Computed values

Calculations on the point defect Au_Zr in monoclinic ordered Hf₀.₅Zr₀.₅O₂ (P2₁) (atomically ordered alloy) with DFT-HSE06 yield a zero-phonon line (ZPL) for hole capture at q = -2 of 2.96 eV, a reorganisation energy λ for hole capture by a centre of charge -2 of 1.25 eV, an avg. phonon energy (h⁺ capture at q = -2) of 62 meV, a lower bound on the Huang–Rhys factor S for hole capture in charge state -2 of 20.3, a classical barrier height Eb for nonradiative h⁺ capture at q = -2 of 0.59 eV and an Eem (radiative h⁺ capture, initial charge -2) of 1.71 eV.

With rev-vdW-DF2, we obtain for a single Sb adatom on α-cristobalite SiO2(101) with 4.9 single silanols per nm² (unreacted with the surface) (remark: the same calculation in r2SCAN+rVV10 missed its lab check) an adatom binding energy Eb, free-atom reference (positive = bound) of 0.19 eV.

Calculations on a supported Au_4 cluster on Ru(0001) with a quarter-monolayer (2×2) adlayer of hcp-site O (minimum-energy configuration found, non-reacted with the surface) with RPBE (remark: the same calculation in r2SCAN+rVV10 missed its lab check; a larger cell may hold a lower, longer shape) yield an Eb = [n E_adatom/slab − E_cluster/slab − (n − 1) E_slab]/n of 0.09 eV, an adatom detachment energy (one atom, final state an isolated adatom) of 0.14 eV, an energy per atom above the bulk-metal reference of 0.23 eV, an energy released per atom on forming the adsorbed cluster from free gas-phase atoms (positive if exothermic) of 2.22 eV and a ΔE of fission into supported clusters of size 2 and 2 of 0.41 eV.

With RPBE//rev-vdW-DF2, we obtain for Al(C₂H₅)₂I(ads) → Al(C₂H₅)₂(ads) + I(ads) on Al-terminated Al₃Ti(110) an ETS − EIS, with the adsorbed reactant as initial state of 0.09 eV and a TS energy vs. gas-phase reactant of -0.21 eV.